| crystal | space group | case | method | remark | result |
|---|---|---|---|---|---|
| amorphous Ga2O3 network | - | reaction Ga-O + H2 → Ga-H + H-O of one molecule with one Ga-O bond, at one 1.78 Å bond picked for a low transition state and for a low product, with the attacked Ga bonded to 4 O, and the leaving O to 2 Ga at an angle of 140° to the bond, with the molecule beside it, before it reacts | r2SCAN+rVV10 | a learned potential made the glass | r(Ga_attacked–O_leaving) 1.79 Å; Ga(attacked)–H(attacking, from the molecule) distance 2.46 Å; distance between the attacking H of the molecule and the transferred H 0.76 Å; distance between the leaving O and the transferred H 2.01 Å |
| indium monophosphide | - | Mg-for-In substitution adjacent to a vacant P site, charge +2, atom: P with 1 Mg at 2.44 Å and 3 In at 2.53 to 2.57 Å, 2.4 Å from the defect | r2SCAN ΔSCF | such values missed their lab check, which had only other elements; one k-point can split like atoms by about 0.3 eV | P 2p core-level binding energy shift from the defect-free crystal 0.11 eV; initial-state term of ΔE_B(P 2p) (defective minus perfect crystal) 0.01 eV; ΔE_B(P 2p) due to final-state effects (vs. the pristine host) 0.10 eV |
| non-crystalline In–Ga–Zn oxide with [In]:[Ga]:[Zn] = 1:4:1 | - | O atom (bonded to 3 Ga at 1.83 to 2.02 Å), quenched, defect-free, sample ID 8 | LAK on r2SCAN geometries | such values missed their lab check; a learned potential made the glass | nuclear quadrupole coupling constant C_Q of ¹⁷O 4.71 MHz |
| HfO2 | Pca21 | Mg on Hf's site next to Si on Hf's site, charge -2, C1 symmetry | DFT (r2SCAN) | the structure may be metastable in r2SCAN | mean Si–O distance (defect Si to 2 O neighbours) 1.684 Å; total spin magnetic moment 0 μ_B |
| anatase TiO2 | I41/amd | Bi on Ti's site, net spin 1 μB at charge 0 and 0 μB at charge -1 | DD-r2SCAN | one charge is never the lowest (negative U) | mass-weighted structural difference ΔQ = (Σ m_i ΔR_i²)^½ between charge states 0 and -1 1.51 amu^½ Å; largest atomic displacement between the 0 and -1 charge states 0.12 Å |
| the reaction IrF4* → IrF3* + F* on Ir(100) | - | - | r2SCAN+rVV10//rev-vdW-DF2 | the same calculation in rev-vdW-DF2 missed its lab check | activation energy from the adsorbed reactant 0.40 eV |
| clean In0.5Ga0.5As(110) | - | Br atom (bonded to In of the surface) of reacted HBr (split into Br (on In) and H (on As)), adsorbed at an areal density of 0.69/nm² | HSE06 ΔSCF on r2SCAN+rVV10 geometries | its lab check passed, but had no case like this; the alloy is an ordered stand-in; other products may be lower | Br 3d5/2 binding energy (referenced to the vacuum level of the adsorbate-free surface, calibrated to one measured line) 72.83 eV |
| amorphous SiO2 with 4.1 OH/nm² | - | band of the bend of OH bonded to Si (mixed with the Si-O stretch of OH bonded to Si; one mode per cell) at the reacting site after the step O-H* + (O)2Hf(NEtMe)2* → (O)3Hf(NEtMe)* + HNEtMe (earlier: Hf(NEtMe)4 binds at O-H and loses NEtMe as HNEtMe, then the grafted group loses NEtMe as HNEtMe to another O-H), computational cell 1.5 nm² in area | rev-vdW-DF2 | not checked against measurements; one small patch, and a learned potential made the glass; the product may have lower forms | infrared intensity I_⊥ (per cell, field perpendicular to the surface plane) 30 km/mol |
| chlorinated α-Al2O3(0001) surface with 5.1 nm⁻² terminal Cl and 5.1 nm⁻² bridging OH | - | Hf atom (in C9H24HfN3; bonded to 3 N, and to 2 Cl and O of the surface) of the adsorbed product of the step O-H* + Hf(NEtMe)4 → O-Hf(NEtMe)3* + HNEtMe, adsorbed at an areal density of 0.73/nm² | r2SCAN ΔSCF on r2SCAN+rVV10 geometries | its lab check passed, but had no case like this; its calibration, in a metal, may not carry over; the product may have lower forms; less sure for a transition metal in a compound | Hf 4f7/2 binding energy (referenced to the vacuum level of the adsorbate-free surface, calibrated to one measured line) 23.70 eV |
| uncovered (110) face of molybdenum | - | band of the antisymmetric Mo-N stretch of N bonded to two C and two Mo (mixed with the skeletal bend at N bonded to two C and two Mo; one mode per cell) at the reacting site before the step NMe2* + H* → HNMe2 (earlier: HNMe2 dissociates at a bond to H), computational cell 1.1 nm² in area | DFT (PBEsol) | - | bond length averaged over the stretching bonds 2.181 Å |
| gas-phase dissociative electron attachment e⁻ + NbCl5(OMe2) → NbCl4(OMe2)⁻ + Cl | - | - | PBE0-D3(BJ)//ωB97X-D3(BJ) | not checked against measurements | 0 K thermochemical threshold energy 0.67 eV |
| CH3CH2OH on Pt(111) | - | - | rev-vdW-DF2 | - | change in zero-point energy upon adsorption 0.02 eV; net Bader charge of the adsorbate 0.12 e; Δφ on adsorption at 1.29 nm² per adsorbate -0.76 eV; highest adsorbate normal-mode frequency (harmonic approximation) 3544 cm-1 |
| a shorted capacitor of polar (Pca21) Hf0.5Zr0.5O2 (111) between Rh(111) electrodes | - | 6 cation planes thick, ordered alloy, fcc Rh strained to fit the film, abrupt single-domain model, polarization counted from cubic fluorite, polarized from bottom to top, with one O vacancy just above cation plane 4 from the bottom (by its place in the cubic fluorite), on a site that is fourfold in the bulk, one per 45 Å², neutral cell, planes counted from the interface that the polarization points away from | r2SCAN+rVV10 | not checked against measurements | layer-resolved out-of-plane cation–anion polar shift (cation layer 1) 0.13 Å; layer-resolved out-of-plane cation–anion polar shift (cation layer 2) 0.16 Å; layer-resolved out-of-plane cation–anion polar shift (cation layer 3) 0.16 Å; layer-resolved out-of-plane cation–anion polar shift (cation layer 4) 0.16 Å; layer-resolved out-of-plane cation–anion polar shift (cation layer 5) 0.21 Å; layer-resolved out-of-plane cation–anion polar shift (cation layer 6) 0.27 Å |
| uncovered (0001) face of ruthenium | - | band of the bend of CH bonded to two C, Pt and Ru (mixed with the twist of CH2 bonded to C and Ru; the 3rd highest in wavenumber of 8 such; one mode per cell) at the reacting site after the step Pt(MeCp)Me3 → C9H15Pt* + H* (Pt(MeCp)Me3 dissociates at a C-H bond of the ring's methyl), computational cell 1.0 nm² in area | rev-vdW-DF2 | such values missed their lab check in r2SCAN+rVV10; the product may have lower forms | harmonic frequency 1181 cm-1 |
| tetragonal zirconium(IV) silicate | #141 | P-for-Si substitution, charge -1, Cs symmetry, atom: the defect's P, with 3 O and 1 Si as neighbours | HSE06 at r2SCAN's lattice | - | Einstein wavenumber ν̃_E in the stiffest direction with the remaining atoms held fixed 737 cm-1 |
| H interstitial in amorphous In-Si-Zn-O (In:Si:Zn = 3:1:2) | - | 145-atom cell, configuration 6 | hybrid DFT (HSE06) | a learned potential made the glass; not checked against measurements; the RPA puts such levels lower in energy | thermodynamic transition level (+1/-1) below E_C (most favorable site per charge state, only hydride configurations at q = -1) -0.69 eV; E_C − ε(+1/-1) with each charge state at its lowest-energy site -0.30 eV |